Calculated properties

[optB88-vdW//r2SCAN+rVV10] bare TiN(100) surface, inhibitor layer of 1-octanethiol (bound by OctSH → C8H17S* + ½ H2), 1.78 nm² periodic slab model (remark: r2SCAN+rVV10 missed its lab check on layers' densities and losses; the layer may not be full): mean reaction energy of the molecules added between 5 and 5.6 per nm² = -1.95 eV
[PBEsol] hydroxylated α-Al2O3(0001), with 15.3 bridging OH per nm², band of the skeletal bend at Al bonded to six O (mixed with the Al-O stretch of OH bonded to two Al and Mo; Al-O stretch of O bonded to two Al and Mo; one mode per cell) at the reacting site after the step O-H* + O-MoF5* → (O)2MoF4* + HF (earlier: MoF6 binds at O-H and loses F as HF), 1.4 nm² cell (remark: not checked against measurements; the product may have lower forms; less sure, as it couples to atoms that were held; rough, from few k-points): sum of the two in-plane components of the infrared intensity per cell = 8.5 km/mol
[RPBE on rescaled r2SCAN geometries] wolfram in Im-3m, No. 229, free-standing 0.46 nm thick (111) film, thickness of 5 atomic planes (remark: this method missed its lab check on elements' work functions): workfunction ϕ = 3.84 eV
[HISS] alpha-quartz silicon(IV) oxide, P substituting for Si adjacent to an O vacancy, spin state with total moment 0 μB for defect charge +3 and 1 μB for defect charge +2, metastable form of the defect at charge +3 (remark: the pair isn't bound at some charges; an unsure charge correction; the carrier changes its orbital on the way; from an extrapolated curve; such barriers missed their lab check, and real ones can be far lower): classical electron-capture energy barrier from the crossing of the configuration-coordinate curves, initial charge +3 = 1.10 eV
[ωB97X-D3(BJ)] gaseous GeH3(NMe2)⁺, doublet, cation of: (dimethylamino)germane: q_Hirshfeld(Ge) = 0.47 e, partial charge (Hirshfeld) per terminal H on the central Ge = -0.01 e, net charge on the dimethylamino ligand from Hirshfeld population analysis = 0.55 e, Hirshfeld Nα − Nβ for the Ge atom = 0.03, Hirshfeld Nα − Nβ for each terminal H on the central Ge = 0.01, Hirshfeld spin on the dimethylamide ligand = 0.95
[rev-vdW-DF2] reaction AlH2(EtCp)* → AlH2* + (EtCp)* on Al-terminated RuAl(100) (remark: this method missed its lab check): transition-state energy relative to the adsorbed reactant = 0.73 eV, transition-state energy referenced to the vapour-phase reactant = -1.90 eV
[r2SCAN + T-matrix and Boltzmann transport] 3C-carborundum, Ru substituting for Si, neutral charge state (remark: this method missed its lab check; may not be converged in the phonon mesh): lattice thermal conductivity at room temperature for a defect concentration of 1 × 10¹⁷ cm⁻³ = 501 W m-1 K-1, phonon thermal conductivity at room temperature and a defect density of 1 × 10¹⁸ cm⁻³ = 474 W m-1 K-1, lattice thermal conductivity at room temperature for a defect concentration of 1 × 10¹⁹ cm⁻³ = 389 W m-1 K-1, lattice thermal conductivity (LTC) with 1 × 10^20 defects/cm^3 at room temperature = 223 W m-1 K-1
[rev-vdW-DF2//r2SCAN+rVV10] bare (001) surface of monoclinic HfO2, etch step *HfF2 + HF(g) → *HfF2-F + H (on 1 O) (HF splitting its H-F bond; once the site has reacted with 2 HF), in-plane supercell area: 1.06 nm2 (remark: not checked against measurements; the product is barely a minimum; the surface is metastable, as it has a lower form): ΔE_rxn (separated reactants → product) = -0.20 eV
[a mean-field microkinetic model on r2SCAN+rVV10//rev-vdW-DF2 (worse than guessing on published processes)] plasma-free, thermal ALD of MnP-type RhSi on its own Si-terminated (011) face (indexed with b < a < c), dosing RhH(PF3)4, next SiH4 and finally H2, doses: 10 Pa for 2 s then 100 Pa for 10 s then 100 Pa for 10 s, with 5 s purges (remark: this model missed its lab check; growth from the precursor alone may be false; some by-products' volatility is assumed; self-limited growth): net Rh growth per cycle at 400 °C = 0.23 atoms/nm², net Si growth per cycle at 400 °C = 0.30 atoms/nm²
[RPBE//r2SCAN+rVV10] Cu(111) (clean surface), full inhibitor layer of acetylacetone (enol) (bound by Hacac → C5H7O2* + ½ H2), 1.48 nm² surface unit cell, packing density 2.7 molecules/nm² (remark: r2SCAN+rVV10 missed its lab check on layers' densities and losses): mean reaction energy, ΔE_rxn, per molecule = 1.22 eV, reaction energy for refilling the vacancy left by the most weakly bound molecule = 1.49 eV
[r2SCAN+rVV10] a single Ir adatom on monolayer WSe2, unreacted with the surface (remark: this method missed its lab check): adatom adsorption energy vs. free atom, sign chosen so that positive means bound = 2.54 eV
[PBE0-D3(BJ)/SMD//B3LYP-D4 with 12 explicit outer waters] aqueous ligand substitution [MnF3(H2O)3]⁻ + F⁻ → [MnF4(H2O)2]²⁻ + H2O (remark: the same calculation in ωB97M-V/SMD missed its lab check; the method's mean absolute error on like measurements is 2.2 log units): log₁₀ K_bind (25 °C) = -1.9
[PBEsol] Ag substituting for Si at the (112)[1-10] symmetric tilt grain boundary in C11b MoSi2, one solute atom per 0.82 nm² (remark: not checked against measurements; the solute relaxes over 1 Å off that site): min E_seg vs. substitutional solute in bulk MoSi2 (E_seg < 0: segregation favored) = -0.89 eV
[LAK ΔSCF on r2SCAN geometries] amorphous mixed oxide of indium, gallium and zinc in the atomic proportions 3:1:2, O atom (neighbours In at 2.09 Å (which has 5 O), In at 2.15 Å (7 O), Zn at 2.17 Å (5 O), In at 2.18 Å (5 O)), sample 7, generated by quenching, no defect introduced (remark: not checked against measurements; a learned potential made the glass): O 1s core-level binding energy shift relative to the O average in the defect-free film = 0.00 eV
[r2SCAN-D4//ωB97X-D3(BJ)] the gas-phase dissociative ionization e⁻ + WFCl → WCl + F⁺ + 2 e⁻ (remark: not checked against measurements; includes a large, rough spin-orbit shift; a ground state's spin is unsure): thermochemical onset at 0 K = 23.18 eV
[r2SCAN] amorphous InGaZnO4, Zn atom (bonded to 5 O; 2.78 Å from the defect) at an O vacancy (charge +2; the missing O was bonded to 1 In and 2 Ga; nearest metals Ga at 1.9 Å, Ga at 2.2 Å, In at 2.3 Å, Zn at 2.8 Å and Zn at 2.9 Å) (remark: not checked against measurements; a learned potential made the glass; without the cell's charged background, about 0.2 eV higher per unit of positive charge; with the core hole its sign may differ): Zn 1s XPS binding energy shift (initial-state approximation) referenced to the mean of all Zn sites in the defect-free film = -0.42 eV, Zn 1s binding energy shift in the initial-state approximation, relative to the same atom without the defect = -0.26 eV
[rev-vdW-DF2] acac adsorbed on Ru(10-15), acac: acetylacetonate: Bader charge on the adsorbate (net) = -0.77 e, ΔΦ upon adsorption (1 adsorbate per 1.35 nm²) = -0.25 eV, harmonic ν_max of the adsorbate = 3052 1/cm
[r2SCAN+rVV10] one Rh atom on a free-standing 1H-WS2 sheet with a WS3 vacancy complex cut from the top side, three S neighbours of the missing W being absent, at its adsorption site for approach from above (remark: this method missed its lab check): atom height above the monolayer mid-plane = -0.03 Å
[r2SCAN+rVV10] Y-doped polar orthorhombic HfO2 (Pca2₁) with Y on 6.25% of cation sites and charge-compensating vacancies on 1.56% of O sites, (111) film, εxx = εyy = +1%, single SQS cell (Hf30Y2O63): Q_Bader(Y), mean = 2.24 e, Q_Bader(Hf), mean = 2.73 e, Q_Bader(O), mean = -1.37 e
[r2SCAN] Si(001)/SiO2 system, Si dangling bond (backed by three Si, a model of the Pb1 centre) near the interface, 0.6 Å into the Si from interface 2, total charge 0, reaction: Si-H + HCl → Si-Cl + H2 (remark: one path at one site in one model; not checked against measurements): Ea,fwd = 1.02 eV, ETS − EFS = 1.66 eV, ΔE = E_final − E_initial = -0.64 eV
[r2SCAN] GaN (wurtzite), B content 16.7% of cation sites, stress-free, single Ga40B8N48 special quasirandom structure, collective polarization reversal through the hexagonal-BN-like intermediate: Ps = ΔP/2 along the c axis = 141.3 μC/cm²
[rev-vdW-DF2] an adlayer of atomic N on Ru/Si-terminated CsCl-type RuSi(110), 0.97 nm² cell (remark: not checked against measurements; lies above a mixture of thinner and denser layers in rev-vdW-DF2): ΔEf per adsorbate at 4.1 nm^-2 vs. N2(g), mean = -0.02 eV
[HSE06-D3(BJ)//r2SCAN+rVV10] H/Si(110) at a coverage of one H on every top-layer Si atom, etch step (*Si)(*SiH)2SiH + H2O(g) → (*Si)(*SiH)SiH(OH) + *SiH2 (H2O breaking the Si-Si chain bond), lateral cell size: 1.25 nm² (remark: not checked against measurements): binding energy of the reactant to the surface (negative if bound) = -0.12 eV, ΔE (separated reactants → product) = 0.31 eV
[TASK on r2SCAN+rVV10 geometries] 2H-MoS2 (P63/mmc) with V on 12.5% of the Mo sites (2.3×10²¹ cm⁻³), bulk layered crystal, periodic array of neutral dopants, at the undoped r2SCAN+rVV10 lattice, no spin-orbit coupling (remark: not checked against measurements): number of free holes contributed by each dopant atom = 1